## Si, gold at a substitutional site (Au(Si))
HSE results
remark: unreliable, as a larger cell changes the relaxation energy greatly
average phonon energy for hole capture in charge state -1: 38 meV

## zinc-blende GeSi (space group F-43m), Pt on Si's site
HSE results
remark: unreliable, as a larger cell changes the relaxation energy greatly
average phonon energy for hole capture in charge state -1: 30 meV